DFT results

## sandwich of m-phase HfO2(010) between tungsten (110) slabs (oxygen content raised by 5.6 atoms per nm²), Si on Hf's site (2.0 Å into the monoclinic HfO2(010) from the electrode's outer plane; nearest its centre are Si at 0.0 Å, O at 1.6 Å and O at 1.7 Å) in a stack
PBEsol on r²SCAN geometries results
remark: atoms' shifts narrowly missed their lab check; one small model of the interface; includes a wider rearrangement of the stack
O 1s ΔBE due to the defect (initial state, single atom, r = 3.0 Å from the defect centre): -0.70 eV
Hf 4f ΔBE due to the defect (initial state, single atom, r = 3.1 Å from the defect centre): 0.08 eV
O 1s ΔBE due to the defect (initial state, single atom, r = 3.1 Å from the defect centre): -0.66 eV
O 1s ΔBE due to the defect (initial state, single atom, r = 3.2 Å from the defect centre): 0.04 eV
W 4f ΔBE due to the defect (initial state, single atom, r = 3.4 Å from the defect centre): 0.04 eV
O 1s ΔBE due to the defect (initial state, single atom, r = 3.5 Å from the defect centre): 0.39 eV

## amorphous Al2O3 on amorphous InGaZnO4, O vacancy with added S (charge +4; 5.3 Å into the amorphous Al2O3 from the interface; nearest its centre are S at 0.0 Å, O at 1.6 Å and O at 1.6 Å) in a stack
PBEsol on HSE06 geometries results
remark: atoms' shifts narrowly missed their lab check; one small model of the interface; includes a wider rearrangement of the stack; atoms move off their sites
defect-induced ΔEB(O 1s) (initial state, one atom 1.6 Å from the defect center, lower of 2 distinct values there): 3.44 eV
initial-state O 1s core-electron binding energy shift (ΔCEBE) induced by the defect on one atom lying 1.6 Å from its centre, the higher in value of 2 classes at that radius: 3.82 eV
Al 2p ΔBE due to the defect (initial state, single atom, r = 2.4 Å from the defect centre): 0.83 eV
Al 2p ΔBE due to the defect (initial state, single atom, r = 2.5 Å from the defect centre): 1.88 eV
initial-state O 1s BE shift due to the defect for the atom with the 3rd highest of 3 distinct values 2.7 Å from its center: 0.90 eV
defect-induced ΔEB(O 1s) (initial state, one atom 2.7 Å from the defect center, 2nd highest of 3 distinct values there): 1.22 eV

## TiN(111)/orthorhombic Hf0.5Zr0.5O2/TiN(111) stack with 5.6 additional O atoms per nm², Si on Zr's site (3.2 Å into the orthorhombic Hf0.5Zr0.5O2 from the electrode's outer plane that the polarization points away from; nearest its centre are Si at 0.0 Å, O at 1.6 Å and O at 1.6 Å) in a stack
PBEsol on r²SCAN geometries results
remark: atoms' shifts narrowly missed their lab check; one small model of the interface; the oxide has a head-to-head domain wall
initial-state O 1s core-electron binding energy shift (ΔCEBE) induced by the defect on one atom lying 3.1 Å from its centre, the higher in value of 2 classes at that radius: 0.01 eV
defect-induced ΔEB(O 1s) (initial state, one atom 3.3 Å from the defect center, lower of 2 distinct values there): -0.42 eV
initial-state O 1s core-electron binding energy shift (ΔCEBE) induced by the defect on one atom lying 3.3 Å from its centre, the higher in value of 2 classes at that radius: -0.12 eV
Hf 4f ΔBE due to the defect (initial state, single atom, r = 3.3 Å from the defect centre): 0.15 eV
Ti 2p ΔBE due to the defect (initial state, single atom, r = 3.3 Å from the defect centre): 0.26 eV
Zr 3d ΔBE due to the defect (initial state, single atom, r = 3.3 Å from the defect centre): -0.01 eV

## SiO2 on the (0001) and (000-1) surfaces of 4H-SiC, O vacancy with added F (charge 0; spin moment 1 μB; 1.0 Å into the amorphous SiO2 from the interface at the Si face (0001) of 4H-SiC; nearest its centre are F at 0.1 Å, Si at 1.7 Å and Si at 2.2 Å) in a stack
PBEsol on HSE06 geometries results
remark: atoms' shifts narrowly missed their lab check; one small model of the interface
O 1s ΔBE due to the defect (initial state, single atom, r = 3.5 Å from the defect centre): 0.08 eV
mean initial-state Si 2p core-level shift (CLS) in binding energy due to the defect for 2 atoms at 3.7 Å from its centre: 0.04 eV

## Al2O3 on In3GaZn2O8 (both amorphous), W on In's site with added H (charge +4; 7.1 Å into the amorphous In3GaZn2O8 from the interface; nearest its centre are O at 0.9 Å, W at 1.5 Å and H at 1.5 Å) in a stack
PBEsol on HSE06 geometries results
remark: atoms' shifts narrowly missed their lab check; one small model of the interface; includes a wider rearrangement of the stack
O 1s ΔBE due to the defect (initial state, single atom, r = 0.9 Å from the defect centre): 1.69 eV
O 1s ΔBE due to the defect (initial state, single atom, r = 2.1 Å from the defect centre): 1.19 eV
O 1s ΔBE due to the defect (initial state, single atom, r = 2.2 Å from the defect centre): 1.92 eV
O 1s ΔBE due to the defect (initial state, single atom, r = 2.4 Å from the defect centre): 2.09 eV
O 1s ΔBE due to the defect (initial state, single atom, r = 2.6 Å from the defect centre): 1.29 eV
defect-induced ΔEB(In 3d) (initial state, one atom 2.8 Å from the defect center, lower of 2 distinct values there): 1.05 eV

## HfO2 on InGaZnO4 (both amorphous), O vacancy (charge +2; 6.3 Å into the amorphous InGaZnO4 from the interface; nearest its centre are O at 2.6 Å, Ga at 2.6 Å and O at 2.7 Å) in a stack
PBEsol on HSE06 geometries results
remark: atoms' shifts narrowly missed their lab check; one small model of the interface; includes a wider rearrangement of the stack; atoms move off their sites
O 1s ΔBE due to the defect (initial state, single atom, r = 2.6 Å from the defect centre): 0.39 eV
Ga 2p ΔBE due to the defect (initial state, single atom, r = 2.6 Å from the defect centre): 0.14 eV
O 1s ΔBE due to the defect (initial state, single atom, r = 2.7 Å from the defect centre): 0.16 eV
Ga 2p ΔBE due to the defect (initial state, single atom, r = 2.7 Å from the defect centre): 0.37 eV
O 1s ΔBE due to the defect (initial state, single atom, r = 2.8 Å from the defect centre): 0.48 eV
Ga 2p ΔBE due to the defect (initial state, single atom, r = 2.9 Å from the defect centre): 0.85 eV

## amorphous HfO2 on monolayer WS2, O dangling bond (backed by one Hf) (charge +1; 2.5 Å into the amorphous HfO2 from the interface; nearest its centre are O at 0.0 Å, O at 1.4 Å and Hf at 2.0 Å) in a stack
PBEsol on HSE06+D3(BJ) geometries results
remark: atoms' shifts narrowly missed their lab check; one small model of the interface; atoms move off their sites
O 1s ΔBE due to the defect (initial state, single atom, r = 0.0 Å from the defect centre): 2.01 eV
O 1s ΔBE due to the defect (initial state, single atom, r = 1.4 Å from the defect centre): 2.81 eV
Hf 4f ΔBE due to the defect (initial state, single atom, r = 2.0 Å from the defect centre): 0.22 eV
defect-induced ΔEB(O 1s) (initial state, one atom 2.6 Å from the defect center, lower of 2 distinct values there): -0.14 eV
initial-state O 1s core-electron binding energy shift (ΔCEBE) induced by the defect on one atom lying 2.6 Å from its centre, the higher in value of 2 classes at that radius: 0.27 eV
O 1s ΔBE due to the defect (initial state, single atom, r = 2.7 Å from the defect centre): 0.28 eV

## Al2O3 on Si(001), O vacancy with added 2 H (charge +2; 1.0 Å into the amorphous Al2O3 from the interface; nearest its centre are H at 1.3 Å, O at 1.4 Å and O at 1.8 Å) in a stack
PBEsol on HSE06 geometries results
remark: atoms' shifts narrowly missed their lab check; one small model of the interface; includes a wider rearrangement of the stack; the passivant doesn't stay bonded at the defect
O 1s ΔBE due to the defect (initial state, single atom, r = 3.0 Å from the defect centre): -0.88 eV
Al 2p ΔBE due to the defect (initial state, single atom, r = 3.2 Å from the defect centre): 1.09 eV
O 1s ΔBE due to the defect (initial state, single atom, r = 3.4 Å from the defect centre): 1.30 eV
Si 2p ΔBE due to the defect (initial state, single atom, r = 3.4 Å from the defect centre): 0.56 eV
Si 2p ΔBE due to the defect (initial state, single atom, r = 3.5 Å from the defect centre): -1.24 eV
Si 2p ΔBE due to the defect (initial state, single atom, r = 3.6 Å from the defect centre): -0.13 eV